amorphous Al2O3 capacitor with TaN(001) electrodes, Al atom (bonded to 5 O at 1.82 to 2.05 Å; 3.1 Å into the amorphous Al2O3 from the electrode's outer plane) in a stack / r²SCAN ΔSCF (remark: atoms' shifts narrowly missed their lab check; one small model of the interface; the stack has a lower, rebuilt form; the shift's zero is unsure by a few tenths of an eV; the frozen core made Al's shifts 12% off in test molecules) / Al 2p peak shift toward higher binding energy from the average position in a-Al2O3 at 3 to 5.5 Å from the metal surface: 0.41 eV
Al2O3-on-silicon system with (001) substrate orientation, Al atom (bonded to 5 O at 1.79 to 2.05 Å; 2.1 Å from the defect's centre; 2.0 Å into the amorphous Al2O3 from the interface) at an O vacancy (charge +2; 2.8 Å into the amorphous Al2O3 from the interface) in a stack / r²SCAN ΔSCF on HSE06 geometries (remark: atoms' shifts narrowly missed their lab check; one small model of the interface; includes a wider rearrangement of the stack; a final state kept from drawing electrons into an empty level; the frozen core made Al's shifts 12% off in test molecules) / ΔBE (Al 2p, same atom, with defect minus without): 1.25 eV
monoclinic O2Zr, Al–Al defect pair (Al_Zr–Al_Zr), charge 0, atom: Al with 6 O at 1.84 to 2.20 Å, part of the defect / HSE06 ΔSCF on r²SCAN geometries (remark: such values missed their lab check, which had only other elements) / Al 2p core-level shift with respect to Al_Zr in the -1 charge state: -0.43 eV
a-HfO2 on a-Al2O3, Al atom (bonded to 5 O at 1.84 to 1.93 Å; 4.0 Å from the defect's centre; 5.0 Å into the amorphous Al2O3 from the other interface) at interstitial H (charge +1; 4.9 Å into the amorphous Al2O3 from the interface) in a stack / PBEsol ΔSCF on HSE06 geometries (remark: atoms' shifts narrowly missed their lab check; one small model of the interface; the frozen core made Al's shifts 12% off in test molecules) / ΔBE (Al 2p, same atom, with defect minus without): 0.67 eV / ΔE_B^initial(Al 2p) vs. the same atom without the defect: 0.72 eV / final-state component of the Al 2p CLS vs. the same atom in the defect-free cell: -0.05 eV
fully strained Al0.25Ga0.75N epilayer on GaN(0001), Al atom (bonded to 3 N at 1.86 Å; 2.1 Å from the defect's centre; 0.9 Å into the Al0.25Ga0.75N from the interface at the N face (000-1) of GaN) at an N vacancy (charge +1; 1.6 Å into the Al0.25Ga0.75N from the interface at the N face (000-1) of GaN) in a stack / r²SCAN ΔSCF on HSE06 geometries (remark: atoms' shifts narrowly missed their lab check; one small model of the interface; the alloy is an ordered stand-in; the frozen core made Al's shifts 12% off in test molecules) / shift in the aluminum 2p core-electron binding energy from its mean inside the pristine Al0.25Ga0.75N: 0.72 eV
zircon-type O4SiZr, F–Al defect pair (F_O–Al_Si), charge 0, atom: Al with 3 O at 1.70 Å and 1 F at 1.76 Å, part of the defect / HSE06 ΔSCF on r²SCAN geometries (remark: such values missed their lab check, which had only other elements) / Al 2p core-level shift with respect to Al_Si in the -1 charge state: 1.16 eV
hexagonal La2O3 (P-3m1), Al on La's site next to N on O's site, charge -1, on the O site with 4 La at 2.37 to 2.45 Å, atom: Al with 3 O at 1.82 to 1.85 Å, 1 N at 1.86 Å and 1 La at 3.20 Å, part of the defect / HSE06 ΔSCF on r²SCAN geometries (remark: such values missed their lab check, which had only other elements) / Al 2p core-level shift with respect to Al_La in the 0 charge state: -0.57 eV
a-Al2O3 on a-InGaZnO4, Al atom (bonded to 5 O at 1.80 to 2.00 Å; bonded to the added O; 3.5 Å into the amorphous Al2O3 from the interface) at interstitial O (charge -2; 1.8 Å into the amorphous Al2O3 from the interface) in a stack / PBEsol ΔSCF on HSE06 geometries (remark: atoms' shifts narrowly missed their lab check; one small model of the interface; includes a wider rearrangement of the stack; atoms move off their sites; the frozen core made Al's shifts 12% off in test molecules) / Al 2p binding energy shift relative to the average inside the defect-free amorphous Al2O3: -0.60 eV / ΔE_init(Al 2p) relative to the mean binding energy inside defect-free a-Al2O3: -0.58 eV / Al 2p final-state shift, referenced to the mean peak position in the interior of the pristine amorphous Al2O3: -0.02 eV
a-Al2O3 on a-SiO2, Al atom (bonded to 3 O at 1.78 to 1.86 Å and 1 Al at 2.67 Å; 1.6 Å from the defect's centre; 4.0 Å into the amorphous Al2O3 from the interface) at an O vacancy (charge -2; 5.2 Å into the amorphous Al2O3 from the interface) in a stack / r²SCAN ΔSCF on HSE06 geometries (remark: atoms' shifts narrowly missed their lab check; one small model of the interface; the frozen core made Al's shifts 12% off in test molecules) / Al 2p binding energy shift relative to the average inside the defect-free amorphous Al2O3: -2.15 eV
a-Al2O3 on a-InGa3Zn2O8, Al atom (bonded to 4 O at 1.77 to 2.01 Å and 1 N at 2.01 Å; bonded to the added N; 0.1 Å into the amorphous InGa3Zn2O8 from the interface) at N on O's site with added H (charge 0; 1.0 Å into the amorphous InGa3Zn2O8 from the interface) in a stack / HSE06 ΔSCF (remark: atoms' shifts narrowly missed their lab check; one small model of the interface; the frozen core made Al's shifts 12% off in test molecules; includes this model's interface dipole) / Al 2p binding energy shift relative to the average inside the defect-free amorphous Al2O3: -0.08 eV
a-Al2O3 on a-InGaZn4O7, Al atom (bonded to 5 O at 1.80 to 1.92 Å; 2.3 Å from the defect's centre; 2.1 Å into the amorphous Al2O3 from the interface) at an O vacancy with added F (charge +1; 2.1 Å into the amorphous Al2O3 from the interface) in a stack / r²SCAN ΔSCF on HSE06 geometries (remark: atoms' shifts narrowly missed their lab check; one small model of the interface; the frozen core made Al's shifts 12% off in test molecules) / Al 2p binding energy shift relative to the average inside the defect-free amorphous Al2O3: 0.13 eV
Al2O3 on 4H-SiC(0001), Al atom (bonded to 1 H at 1.52 Å and 3 O at 1.74 to 1.80 Å; bonded to the added H; 2.4 Å into the amorphous Al2O3 from the interface at the Si face (0001) of 4H-SiC) at interstitial H (charge -1; 2.9 Å into the amorphous Al2O3 from the interface at the Si face (0001) of 4H-SiC) in a stack / r²SCAN ΔSCF on HSE06 geometries (remark: atoms' shifts narrowly missed their lab check; one small model of the interface; includes a wider rearrangement of the stack; the frozen core made Al's shifts 12% off in test molecules) / ΔBE (Al 2p, same atom, with defect minus without): -1.58 eV